DFT results

r2SCAN+rVV10 run on Ta(110) with 4.9 Cl/nm² on the terrace, etch step *TaCl3 + *Cl → TaCl4(g) (the Ta is an adatom, and takes Cl from the terrace), periodic surface cell, 1.23 nm² in area (remark: not checked against measurements; the open-shell product is less sure; the product is barely a minimum) finished: ΔE_des of the gaseous product = 4.40 eV
RPBE//r2SCAN+rVV10 run on Si(100) 2×1 with both atoms of every dimer bearing one Cl, etch step (*Si)GeCl3 + *Si-Cl → *Si-*Si + GeCl4(g), where the two that stay were already bonded before the step (GeCl4 leaving, with a neighbour's Cl; once the site has reacted with 2 Cl2; Ge in place of the reacting Si atom), periodic surface cell, 1.18 nm² in area (remark: r2SCAN+rVV10 missed its lab check on desorption; a better way to the gas may need less; includes the strain of a crowded layer) finished: ΔE_des of the gaseous product = -0.23 eV
ωB97M-V//r2SCAN+rVV10 run on unmodified β-Si3N4(0001) surface, etch step *NH2 + *NH → *N + NH3(g) (NH3 forming from NH2 and a neighbouring NH; once the site has reacted with 3 HF), periodic surface cell, 1.50 nm² in area (remark: not checked against measurements; the surface is metastable, as it has a lower form) finished: ΔE_des of the gaseous product = 2.49 eV
r2SCAN+rVV10 run on Ru(0001) with 1.0 Br/nm² on the terrace, etch step *Ru + *Br → RuBr(g) (the Ru is an adatom, and takes Br from the terrace), periodic surface cell, 1.01 nm² in area (remark: not checked against measurements; a structure isn't fully relaxed; the open-shell product is less sure) finished: ΔE_des of the gaseous product = 5.38 eV
r2SCAN+rVV10 run on clean Ge(001)-(2×1) apart from the reaction site, reaction H* + H* → H2(g) (recombinative desorption) at neighbouring atoms of two dimers in one row (Ge-H and Si-H), slab model with a 2.56 nm² lateral cell (remark: not checked against measurements; includes a rearrangement after desorption) finished: energy of desorption of the gaseous product = -0.06 eV
r2SCAN+rVV10 run on bare α-quartz SiO2(0001), closed by siloxane bridges, etch step (*O)4Si + HF(g) + HF(g) → (*O)3SiF + *OH + HF(g) (HF breaking the Si-O back bond, with a second HF as the proton's relay), 1.44 nm² cell (remark: not checked against measurements; includes a rearrangement after desorption) finished: desorption energy E_des of the volatile product = -0.15 eV
rev-vdW-DF2//r2SCAN+rVV10 run on bare GaN(10-10), etch step *Ga + *NH2 + HF(g) → *Ga-F + NH3(g) (HF turning NH2 into NH3; once the site has reacted with 2 HF), 0.99 nm² cell (remark: not checked against measurements; a better way to the gas may need less) finished: desorption energy E_des of the volatile product = 1.73 eV
HSE06-D3(BJ)//r2SCAN+rVV10 run on AlN(10-10) with every surface Al capped by one NH2 and every surface N by one H, reaction N-H* + GaMe3 → N-GaMe2* + CH4 (first ligand exchange), simulation box cross-sectional area: 0.93 nm2 (remark: not checked against measurements; includes a rearrangement after desorption) finished: volatile by-product desorption energy = -0.11 eV
RPBE//r2SCAN+rVV10 run on Ge(001)-(2×1) with all other surface sites capped by H, reaction GeH3* + H* → GeH2* + H2(g) (elimination from an adsorbed fragment; the group's H leaves with the other site's H) at neighbouring atoms of two dimers in one row (Ge-GeH3 and Ge-H), slab model with a 2.56 nm² lateral cell (remark: not checked against measurements; includes a rearrangement after desorption) finished: energy of desorption of the gaseous product = -1.26 eV
r2SCAN+rVV10 run on fluorinated (-111)-oriented slab of monoclinic HfO2 with 18.3 × 10¹⁴ fluorine atoms per cm², ligand transfer F* + SiCl2(CH3)2 → Cl* + SiFCl(CH3)2, which hands Cl to a top Hf atom (originally bonded to 5 F and 3 O), periodic surface cell, 1.31 nm² in area (remark: not checked against measurements; includes a rearrangement after desorption; the ligand ends on another atom; the starting site has a lower form; the surface is metastable, as it has a lower form) finished: ΔE_des of the gaseous product = -0.64 eV
r2SCAN+rVV10 run on Mo(110) with 0.9 F/nm² on the terrace, etch step *MoF3 + *F → MoF4(g) (the Mo is an adatom, and takes F from the terrace), periodic surface cell, 1.12 nm² in area (remark: not checked against measurements; a structure isn't fully relaxed; the open-shell product is less sure) finished: desorption energy of the gaseous product relative to its most stable adsorbed state found = 4.53 eV
r2SCAN+rVV10 run on (110) face of rutile TiO2 without adsorbates, etch step *Ti + *OH + HBr(g) → *Ti-Br + H2O(g) (HBr turning OH into H2O; once the site has reacted with 1 HBr), periodic surface cell, 1.15 nm² in area (remark: not checked against measurements; a better way to the gas may need less; sensitive to the slab's thickness) finished: ΔE_des of the gaseous product = 1.97 eV
r2SCAN+rVV10 run on Rh(111) with 4.0 Br/nm² on the terrace, etch step *RhBr + *Br → RhBr2(g) (the Rh is an adatom, and takes Br from the terrace), periodic surface cell, 0.99 nm² in area (remark: not checked against measurements; r2SCAN+rVV10's magnetism here may be an artefact; the open-shell product is less sure) finished: ΔE_des of the gaseous product = 4.59 eV, desorption energy of the gaseous product relative to its most stable adsorbed state found = 4.68 eV
HSE06-D3(BJ)//r2SCAN+rVV10 run on otherwise clean Si(001)-2×1, with one Sb atom in the nearest like top site that isn't bonded to the site, reaction H* + H* → H2(g) (recombinative desorption) at neighbouring atoms of two dimers in one row (Si-H and Si-H), 2.36 nm² cell (remark: not checked against measurements; a bare dimer is flat rather than buckled in some state; includes a rearrangement after desorption) finished: energy of desorption of the gaseous product = -0.17 eV
ωB97M-V//r2SCAN+rVV10 run on hydroxylated α-Al2O3(0001) with 15.3 bridging OH/nm², reaction O-H* + W(NtBu)2(NMe2)2 → O-W(NtBu)2(NMe2)* + HNMe2 (first ligand exchange), slab model with a 1.37 nm² lateral cell (remark: not checked against measurements; includes a rearrangement after desorption; other bonds change too) finished: energy of desorption of the gaseous product = -0.82 eV
rev-vdW-DF2//r2SCAN+rVV10 run on Re(0001) with 8.6 O per nm² on its terrace, etch step *ReO + *O → ReO2(g) (the Re is an adatom, and takes O from the terrace), 1.05 nm² cell (remark: not checked against measurements; a structure isn't fully relaxed; the open-shell product is less sure) finished: ΔE_des of the gaseous product = 4.67 eV
r2SCAN+rVV10 run on InP(100)-(2×2), ending in P dimers with one H each, etch step *In + *PH2 + HF(g) → *In-F + PH3(g) (HF turning PH2 into PH3; once the site has reacted with 1 HF), periodic surface cell, 1.39 nm² in area (remark: not checked against measurements; a better way to the gas may need less; the product is barely a minimum) finished: ΔE_des of the gaseous product = 2.00 eV
RPBE//r2SCAN+rVV10 run on LaF3(0001) facet, ligand transfer F* + Hhfac → hfac* + HF, which hands hfac to a top La atom (originally bonded to 9 F), periodic surface cell, 1.33 nm² in area (remark: not checked against measurements; includes a rearrangement after desorption) finished: ΔE_des of the gaseous product = -0.48 eV